According to hybrid DFT (HSE06), interstitial H near the interface of SiO2 on Si(110) (0.1 Å into the Si from interface 2, bonded to 2 Si at charge +1, bonded to 1 Si at charge -1) (remark: one site in one model; a metastable level; its depth differs with its charge; this method missed its lab check) has an E_t − E_v (+1/0), Si of 0.95 eV, an E_c − E(+1/0), Si of 0.18 eV, a +1/0 trap level above the valence band edge of amorphous SiO2 of 4.55 eV and a trap depth below the conduction band of amorphous SiO2, +1/0 transition of 2.92 eV.
According to hybrid DFT (HSE06), a vacant Si site near the boundary between Si3N4 and a Si(001) substrate (9.3 Å from interface 2 into the Si, bonded to 4 Si atoms) (remark: one site in one model; a nearby site is lower; a lower state of another sort isn't counted; this method missed its lab check) has an E_t − E_v (+2/+1), Si of 0.00 eV, an E_c − E(+2/+1), Si of 1.12 eV, a +2/+1 trap level above the valence band edge of amorphous Si3N4 of 1.37 eV, a trap depth below the conduction band of amorphous Si3N4, +2/+1 transition of 3.07 eV, an E_t − E_v (+1/0), Si of 0.13 eV and an E_c − E(+1/0), Si of 1.00 eV.
According to DFT (r2SCAN), a Si dangling bond (backed by three Si) near the interface of HfO2/SiO2 on Si(001) (model 2) (0.8 Å into the Si from interface 1, the upper (001) face of Si against SiO2) (remark: one site in one model; one charge is only metastable; the same calculation in HSE06 failed its lab check) has an E_t − E_v (+1/0), Si of -0.07 eV.